{"compound": "La₅LiN₁₀OSi₄", "space_group": "P1", "method": "r2SCAN meta-GGA", "mass per unit volume [g/cm^3]": 5.60, "energy relative to competing phases [meV per atom]": -18, "atomization energy per atom [eV atom⁻¹]": 6.02}
{"compound": "pyrochlore Bi₂O₇Sn₂", "method": "r2SCAN meta-GGA", "mass per unit volume [g/cm^3]": 8.50, "energy relative to competing phases [meV per atom]": 22, "atomization energy per atom [eV atom⁻¹]": 4.43}
{"compound": "BCV₂", "space_group": "Cmcm", "method": "r2SCAN meta-GGA", "mass per unit volume [g/cm^3]": 5.69, "energy relative to competing phases [meV per atom]": 46, "atomization energy per atom [eV atom⁻¹]": 6.51, "DOS at the Fermi level [per eV per atom]": 0.49}
{"compound": "Ca₃Se₄Sn", "space_group": "P4/mmm", "method": "r2SCAN+rVV10", "mass per unit volume [g/cm^3]": 4.40, "energy relative to competing phases [meV per atom]": 22, "atomization energy per atom [eV atom⁻¹]": 4.47}